First-principles data

| Crystal | Space group | Case | Functional | Result |
|---|---|---|---|---|
| InAsS4 | I-4 | - | r2SCAN+rVV10, without spin-orbit coupling, at 300 K | electron effective mass for density of states calculations 0.86 mₑ; DOS effective mass md* for holes 1.83 mₑ |
| Eu2In3Al | P3m1 | (0001) surface | DFT (r2SCAN) | γ_surf 0.83 J/m^2 |
| Ba16TaP7O24N8 | Cm | - | r2SCANh | volume 16.4 Å³ per atom |
| Ac3AlS6 | Cmc21 | (131) surface | r2SCAN+rVV10 | γ_surf 0.75 J/m^2 |